When ordered Cs0.5Li0.5O4Br0.5Cl0.5 (space group R3m, rhombohedral) is calculated with r2SCAN (remark: doubtful), the direction-averaged hole mass mh (harmonic mean) is 4.726 m₀.
We ran SevenNet-0 (machine-learned potential) on La2AgP2O (space group C2/m) (remark: without LO-TO splitting) and found that its highest phonon wavenumber at q = 0 (without LO–TO splitting) is 358 cm^-1.
We ran HSEsol on the lead tin magnesium selenide PbSnMgSe3 (space group I4mm, tetragonal) and found that its theoretical smallest valence-to-conduction band gap at the same k-point is 0.678 eV.
When SrSO (space group Imm2, orthorhombic) is calculated with r2SCAN, the E_f is -1.92 eV/atom.
We ran TASK on Ta3Nb7 (space group C2/m) and found that its N(E) within ~0.2 eV of EF is 1.276 states/eV per atom.
We ran PBEsol on ordered Hf2.5Zr0.5CP (space group Amm2, orthorhombic) and found that its theoretical band-gap energy is 0.00 eV.
We ran PBEsol on the zirconium tungsten cobalt silicide ZrWCoSi2 (space group I-4m2, tetragonal) and found that its V/N is 14.9 Å3/atom.
We ran PBEsol on A15 Nb3Si ((111) in-plane biaxial strain of -1.2%) and found that its optical reflectance for 589 nm light is 56.78 %, its RI at 589 nm is 3.614, its extinction coefficient at 589 nm is 3.487, its RI at 193 nm is 1.858 and its extinction coefficient at 193 nm is 2.478.
When the strontium hafnium nickel oxide Sr2HfNiO6 (space group P4/mmm, tetragonal) ((110) in-plane biaxial strain of -0.75%) is calculated with PBEsol+DMFT, the largest lasting magnetic moment of any d shell in the paramagnetic regime is 0.207 μB, the maximum short-time (τ = 0) d-shell moment is 1.232 μB and the effective mass enhancement is 1.166.
When Hf2ZrVMn2Si4 (space group Cm, monoclinic) ([010] axis strained uniaxially by +1.6%) is calculated with r2SCAN (remark: doubtful: the average over energy may be far from the value at the Fermi level itself, and can even change the other way), the N(E) within ~0.2 eV of EF is 0.627 states/eV per atom.
We ran rVV10 on C6F8O4 (space group P-1, triclinic) ([100] axis strained uniaxially by +3%) and found that its total energy per atom referenced to zero strain is 0.553 meV/atom and its applied uniaxial stress (σ > 0 for tension) is 0.474 GPa.
When Sn3HfS3Se5 (space group P3m1, trigonal) is calculated with r²SCAN+rVV10, the V/N is 24.9 Å3/atom.